Calculated properties

r2SCAN meta-GGA run on amorphous InGaZnO_x (In/Ga/Zn molar ratio 1/4/1), 102 O atoms, defect-free, quenched sample 5 (remark: not checked against measurements; a learned potential made the glass) finished: rms deviation of per-atom initial-state O 1s shifts from their mean = 0.45 eV, min. O 1s ΔEB (initial state, vs. mean) = -0.84 eV, highest O 1s binding energy shift from the atoms' average in the initial-state approximation = 1.21 eV
HSE06-D3(BJ)//r²SCAN+rVV10 run on Ge(110), with one H on each top Ge atom, etch step (*Ge)(*GeH)2Ge(CH3) + H2O(g) → (*Ge)(*GeH)Ge(CH3)(OH) + *GeH2 (H2O breaking the Ge-Ge chain bond), 1.36 nm² cell (remark: its k-points omit Γ, so the gap may be too wide) finished: calculated electronic band gap of the thin slab prior to the step, with surface states included = 2.47 eV, E_HOMO (slab, before reaction, vs. vacuum) = -5.03 eV, energy of the lowest unoccupied state of the initial slab, referenced to vacuum = -2.56 eV, calculated gap between the highest occupied and lowest unoccupied levels of the thin slab with adsorbed products, including surface states = 2.38 eV
HSE06 hybrid DFT run on Si vacancy near the interface of HfO2/SiO2 on (001)-oriented Si, 4.4 Å into the Si from interface 1, the upper (001) face of Si against SiO2, at a site bonded to 4 Si (remark: one site in one model; a metastable level; a nearby site is lower; a lower state of another sort isn't counted; a broken-symmetry spin state; this method missed its lab check) finished: +1/0 trap level above the silicon valence band edge = 0.10 eV, trap level depth Ec − Et for the +1/0 transition, relative to Ec of silicon = 1.03 eV, +1/0 trap level above the valence band edge of amorphous SiO2 = 4.06 eV, EC − Et (+1/0, a-SiO2) = 3.41 eV, +1/0 trap level above the valence band edge of amorphous HfO2 = 3.31 eV, EC − Et (+1/0, a-HfO2) = 2.25 eV
HSE06 on r²SCAN geometries run on amorphous InGaZnO_x (In/Ga/Zn molar ratio 3/2/1), In atom (neighbours O at 2.05, 2.10, 2.12, 2.14 and 2.19 Å; nearest metal Ga at 3.09 Å; 3.77 Å from the defect) at an O vacancy holding one H (charge 0; as H on metal; the missing O was bonded to 1 In, 1 Ga and 2 Zn; nearest metals Zn at 1.9 Å, Ga at 1.9 Å, Zn at 2.4 Å, In at 2.4 Å and Ga at 2.6 Å) (remark: not checked against measurements; a learned potential made the glass; this method's Ga and In couplings were 30 to 70% too small in two measured radicals; the isotropic part lacks core polarization; this form is never the stable one in HSE06) finished: isotropic hyperfine parameter a for In-115 = 31.0 MHz, principal hyperfine parameter Aii of ¹¹⁵In (smallest in magnitude) = 29.0 MHz, ¹¹⁵In hyperfine interaction along the principal axis of second-strongest coupling = 29.1 MHz, ¹¹⁵In A-tensor principal value (largest by absolute value) = 35.1 MHz
rev-vdW-DF2 run on H-covered diamond(111) with one H per top C site, ordered monolayer of the alkyne C12H5F17 (C-H* + R-C≡CH → C-CH=CHR*, R = 1H,1H,2H,2H-perfluorodecyl), 2.61 molecules per nm², 1 per cell finished: gauche defect count of the molecular tails = 0 per cell, ⟨N_bonds⟩ (molecule–surface) = 1 per molecule, bond length from the molecule's C to the surface's C = 1.52 Å
r²SCAN+rVV10 run on Ru(0001), with a quarter layer of O in hcp hollows (2×2), band of the bend of CH bonded to two C and Pt (mixed with the C-C stretch of CH bonded to two C and Pt; the 3rd highest in wavenumber of 5 such; 3 modes per cell) at the reacting site after the step Pt(MeCp)Me3 → C9H15Pt* + H* (Pt(MeCp)Me3 dissociates at a C-H bond of the ring's methyl), 1.0 nm² cell (remark: not checked against measurements; the product may have lower forms) finished: infrared intensity per cell for polarization perpendicular to the surface = 14 km/mol
LAK on r²SCAN geometries run on amorphous InGaZnO4 (a-InGaZnO4), O atom (neighbours Ga at 1.87 Å (which has 3 O), In at 2.04 Å (5 O), In at 2.27 Å (5 O), Zn at 2.31 Å (4 O); 2.82 Å from the defect) at an O vacancy holding one H (charge 0; as H on metal; the missing O was bonded to 3 In and 1 Zn; nearest metals Zn at 1.8 Å, In at 2.2 Å, In at 2.4 Å, In at 2.6 Å and Zn at 3.0 Å) (remark: not checked against measurements; a learned potential made the glass; it may ionize in a larger cell; this form is never the stable one in HSE06) finished: oxygen-17 isotropic hyperfine coupling (HFC) = -82.0 MHz, smallest-magnitude ¹⁷O A-tensor principal component = -68.0 MHz, oxygen-17 principal hyperfine parameter A of intermediate magnitude = -68.0 MHz, largest-magnitude principal component of the oxygen-17 hyperfine interaction = -108 MHz
r²SCAN+rVV10 run on hydroxylated anatase TiO2(001) surface with a terminal OH density of 4.7 nm⁻², reaction O-Ti(NMe2)3* → O-TiH(NMe2)2* + MeN=CH2 (β-hydride elimination; following O-H* + Ti(NMe2)4 → O-Ti(NMe2)3* + HNMe2; the grafted Ti is bonded to one O of the surface), 1.28 nm² cell (remark: not checked against measurements; the saddle may be that of another motion; the starting surface has a lower form) finished: activation energy Ea = 2.15 eV, reverse barrier from the adsorbed products = 0.39 eV, overall reaction barrier, maximum energy rise from any state to a subsequent state, including product desorption = 2.67 eV
r²SCAN on HSE06 geometries run on sapphire (Al2O3), Ga–Hf complex (Ga_Al–Hf_Al), charge 0, spin 1/2, about C3 symmetry, nucleus: Ga with 3 O at 1.87 Å, part of the defect and with the most spin (remark: this charge is never the stable one) finished: e²qQ/h for ⁶⁹Ga = -4.34 MHz, net spin within the atom's Voronoi cell = 0.329 electrons
LAK on r²SCAN geometries run on amorphous InGaZnO_x (In/Ga/Zn molar ratio 10/1/1), In atom (neighbours O at 2.10, 2.16, 2.17 and 2.36 Å; H at 1.85 Å; nearest metal Zn at 2.96 Å; 1.85 Å from the defect) at an O vacancy with one H 3.6 Å away (charge -1; as H on metal; the missing O was bonded to 3 In and 1 Zn; the metals nearest to the vacant site are In at 1.7 Å, In at 2.0 Å, In at 2.3 Å, In at 3.5 Å and In at 3.9 Å) (remark: such values missed their lab check, which had only other elements; a learned potential made the glass; it may ionize in a larger cell; metals trap two of the electrons, and in HSE06 such forms are almost never as stable as charge +1) finished: quadrupole coupling constant C_Q of ¹¹⁵In = -136 MHz, quadrupole asymmetry parameter η = 0.65
RPBE on rescaled r²SCAN geometries run on TiSi2 (Fddd, #70), free-standing (010) slab, 3.09 nm thick,, with a the shortest axis and c the longest, 45 atomic layers, both faces Si-terminated and cut 0.72 Å above the next Ti layer, 300 K, current along [100] (remark: not checked against measurements) finished: ballistic electrical conductance per unit width with a rigid -0.2 eV shift of the Fermi level = 26.4 G₀/nm, ballistic electrical conductance per unit width with a rigid -0.1 eV shift of the Fermi level = 25.7 G₀/nm, ballistic electrical conductance per unit width with a rigid +0.1 eV shift of the Fermi level = 21.3 G₀/nm, ballistic electrical conductance per unit width with a rigid +0.2 eV shift of the Fermi level = 18.7 G₀/nm
rev-vdW-DF2 run on the reaction H2* → 2 H* on Al-terminated γ-TiAl(110) precovered with 10.2 CH3 per nm², 1.37 nm² cell (remark: this method missed its lab check on clean surfaces' barriers; the surface itself rearranges; the layer rearranges into a lower form than its reference; the layer has a lower arrangement that the search missed; counts from the reactant's rearranged layer; may include a further rebuilding of the surface) finished: activation energy from the adsorbed reactant = 1.28 eV, activation energy of the reverse reaction from the separately adsorbed products = 2.74 eV
PBEsol + harmonic transition-state theory on rescaled r²SCAN geometries and vibrations run on ZrSi2 (Cmcm), He migration by the interstitial mechanism, in the fastest direction, along [001] (remark: not checked against measurements; most of the impurity would be trapped at vacancies, so a measured diffusivity would be lower; reaching this path from the most stable site may cost more) finished: common logarithm of the diffusion constant in m² s⁻¹ at 100 °C = -23.1, common logarithm of the diffusion constant in m² s⁻¹ at 400 °C = -15.6, common logarithm of the diffusion constant in m² s⁻¹ at 800 °C = -11.9, activation energy for diffusion from the Arrhenius slope at 400 °C = 1.27 eV, log10 D0 (D0 in m²/s, T = 400 °C) = -6.0
r2SCAN meta-GGA run on ZnO in the flat-layer P6_3/mmc-type hexagonal structure (planarity imposed), cation sites 4.17% occupied by Hf and 4.17% vacant for charge neutrality, stress-free, one quasi-random Zn44Hf2O48 cell (remark: not checked against measurements) finished: a-axis lattice constant = 3.431 angstrom, c-axis length = 4.477 angstrom
binary-encounter-Bethe (BEB) theory on G0W0 levels//ωB97X-D3(BJ) run on gaseous TaF2(NH2), name: amidodifluorotantalum (remark: not checked against measurements) finished: total EI cross section (8 eV) = 0.409 Å², total EI cross section (10 eV) = 1.11 Å², total EI cross section (12 eV) = 1.75 Å², total EI cross section (15 eV) = 2.67 Å², total EI cross section (20 eV) = 4.57 Å², total EI cross section (30 eV) = 7.34 Å²
HSE06 on r²SCAN geometries run on amorphous In-Zn-O with In:Zn = 1:5, O atom (bonded to 4 Zn; 3.02 Å from the defect) at an O vacancy holding one H (charge -1; as H on metal; the missing O was bonded to 4 Zn; nearest metals Zn at 1.9 Å, Zn at 1.9 Å, Zn at 2.0 Å, Zn at 2.5 Å and In at 3.0 Å) (remark: such values missed their lab check; a learned potential made the glass; it may ionize in a larger cell; metals trap two of the electrons, and in HSE06 such forms are almost never as stable as charge +1) finished: oxygen-17 quadrupolar coupling C_Q = -1.20 MHz